Simulation summary

Within DFT-r2SCAN, rhombohedral Sr7LaPt2 in R-3m is found to have a theoretical bandgap of 0.00 eV.

Within r2SCAN's bands fitted to HSE06's (with spin-orbit coupling), orthorhombic LiSrBi in Pnma (temperature: 600, bands: hse06, carriers: electrons, doping: 19) is found to have a band gap used in the calculation (HSE06 with spin-orbit coupling) of 0.50 eV.

Within r2SCAN+rVV10, from the Fermi surface, tetragonal ordered In0.8Ga0.2 in I4/m is found to have a mean intraband plasma frequency of 9.85 eV.

Rb3KLi2Fe2F12 in Pn-3m (temperature: 800) was studied in PET-OMat corrected by r2SCAN, by classical dynamics, where its linear thermal expansivity α averaged over 300–800 K in molecular dynamics with a DFT-corrected ML force field equals 42.4 ×10⁻⁶ K⁻¹.

tetragonal BaPb3O in P4/nmm was studied in DFT-r2SCAN, where its volumetric mass density equals 9.41 g/cm3, its ΔE vs. competing phases equals 88 meV atom⁻¹, its cohesive energy per atom equals 3.68 eV atom⁻¹ and its total density of states (TDOS) at EF equals 0.39 per eV per atom.

The (13-41) surface of NF3 in R3m was studied in r2SCAN+rVV10, where its surface formation energy equals 0.08 J/m2.

Within MPB, on r2SCAN with the gap of HSE06, trigonal Na2LiCa3Mg3Sb2AsTe3 in P31m is found to have a minimum pitch between two waveguides at 532 nm of 428 nm.

monoclinic nickel dichromate in P21/c (temperature: 300) was studied in r2SCAN+U, where its four-phonon scattering fraction for heat-carrying modes at 300 K from the Boltzmann transport equation with r2SCAN+U equals 32.6 % and its Λ50 (r2SCAN+U phonon BTE, 300 K) equals 14.0 nm.

The (110) surface of NdHf3S6 in I41/amd was studied in DFT-r2SCAN, where its surface formation energy equals 0.54 J/m2.

orthorhombic chromium vanadate in Pmn21 was studied in HSE06, on the structure from r2SCAN+U, where its high-frequency dielectric constant ε∞ equals 6.97.

Within DFT-r2SCAN, cubic TiCuGa in F-43m is found to have an E_f of -0.29 eV atom⁻¹.

Within the Boltzmann equation for a metal (r2SCAN, scaled by Ziman's formula, with PBEsol's spin-orbit correction), tetragonal Pd8Te in I4/mmm is found to have an electron-phonon resistivity at 77 K in the Ziman approximation of 4.15 μΩ-cm.

trigonal Ca2PbS3 in P-3m1 was studied in r2SCAN+rVV10, where its theoretical bandgap equals 1.73 eV.

Within DFT-HSE06, triclinic AgVP2Se6 in P1 is found to have a theoretical bandgap of 1.53 eV.

Within r2SCAN+rVV10, triclinic La4Be5B11O27F in P1 is found to have a modulus of rigidity (G) of 122 GPa and an E of 295 GPa.

tetragonal La2Ge in I4/mmm was studied in DFT-r2SCAN, where its bulk modulus K equals 50 GPa.

The (103) facet of tetragonal Re2OsAl2 in I4/mmm was studied in DFT-r2SCAN, where its surface formation energy equals 2.92 J/m2.

hexagonal lithium peroxide in P-6m2 was studied in DFT-r2SCAN, where its high-frequency dielectric constant ε∞ equals 2.75, its lowest optical phonon frequency equals 253 cm-1, its highest phonon frequency at Γ with the non-analytical term correction equals 828 cm-1 and its 1/ε∞ − 1/ε_0 equals 0.258.

orthorhombic BeAlCrSe4 in Imma was studied in DFT-r2SCAN, where its maximum on-site magnetic moment equals 2.87 Bohr magnetons, its magnetization equals 0.00 T and its min(E_non-FM) − EFM equals -10 meV per magnetic atom.

Within r2SCAN+U, quasi-harmonic to first order, MnTiO4 in Cmmm is found to have a r2SCAN+U mean linear CTE at 300 K of 5.8 ×10⁻⁶ K⁻¹, a r2SCAN+U mean CLTE, 300 K to 1000 K of 7.4 ×10⁻⁶ K⁻¹, an average Grüneisen parameter at 300 K (r2SCAN+U) of 1.32 and a thermal pressure coefficient (∂P/∂T)_V at 300 K (r2SCAN+U) of 3.98 MPa/K.

Within r2SCAN+rVV10, triclinic ordered HgAs0.75P1.25 in P1 is found to have a bulk modulus K of 32 GPa.

monoclinic Si4N5 in C2/m was studied in DFT-r2SCAN, where its magnetic moment equals 0.00 Bohr magnetons per atom.

Within r2SCAN+rVV10, the (101) facet of orthorhombic Th2Te3 in Pnma is found to have a work function of 4.08 eV.

Within DFT-PBEsol, the (010) surface of CoNi2Si6 in C2/c (no spin) is found to have a surface formation energy of 1.66 J/m2.

tetragonal LaVO4 in I41/amd was studied in Boltzmann equation in the hybrid HSE06, where its relative coherence contribution to the lattice thermal conductivity at 300 K (BTE, HSE06) equals 3.66 %, its anisotropy factor κ_lat(max)/κ_lat(min) at T = 300 K from the BTE with the HSE06 hybrid functional equals 1.52, its κL along the lowest-κL direction (HSE06, 300 K) equals 6.70 W/mK, its mean relative phonon linewidth at 300 K (BTE, HSE06) equals 1.73 % and its average lattice thermal conductivity at 300 K from the Boltzmann transport equation (HSE06) equals 7.83 W/mK.

orthorhombic K6Ta3Nb3O12(BO3)4 in Pmc21 was studied in DFT-r2SCAN, where its bulk modulus K equals 147 GPa.

Within Boltzmann equation in PET-OMat, on a structure that the potential relaxed and DFT didn't, Ba2CuWO6 in I4/m (temperature: 300) is found to have a relative weight of the Wigner coherence term in κ_lat at 300 K (BTE with an ML interatomic potential) of 8.77 %, a relative contribution of four-phonon processes to the scattering of heat-carrying modes at 300 K, from the Boltzmann transport equation with a machine-learned potential of 11.6 %, a phonon mean free path at 50% cumulative lattice thermal conductivity at 300 K (BTE, machine-learning potential) of 12.2 nm, an aa component of the lattice thermal conductivity tensor at 300 K (phonon Boltzmann equation, ML interatomic potential) of 3.78 W/mK, a MLIP-BTE κl ∥ b at 300 K of 3.78 W/mK and a κL along c at 300 K (MLIP-BTE) of 2.36 W/mK.

Within perturbation theory (r2SCAN), monoclinic Cu3SnP7 in P21/m (temperature: 600, bands: hse06, carriers: electrons, doping: 19) is found to have an electronic relative permittivity εel provided to AMSET of 16.7.

trigonal ZnGeTeO6 in P312 was studied in DFT-r2SCAN, where its volumetric mass density equals 6.19 g/cm3, its ΔE vs. competing phases equals 5 meV atom⁻¹ and its cohesive energy per atom equals 4.16 eV atom⁻¹.

monoclinic Zn8Si18O41(BO3)2 in C2 was studied in DFT-r2SCAN, where its volumetric mass density equals 2.86 g/cm3, its ΔE vs. competing phases equals 38 meV atom⁻¹ and its cohesive energy per atom equals 5.90 eV atom⁻¹.

The (100) facet of cubic V2W in Fd-3m was studied in DFT-r2SCAN, where its surface formation energy equals 3.31 J/m2.

orthorhombic Ir2PtInSn2 in Amm2 (spin-orbit: if heavy) was studied in Ziman's formula (on r2SCAN's electron-phonon coupling, with PBEsol's spin-orbit correction), where its temperature coefficient of the phonon-limited resistivity at 300 K (r2SCAN, with any spin-orbit correction) equals 0.346 % per K.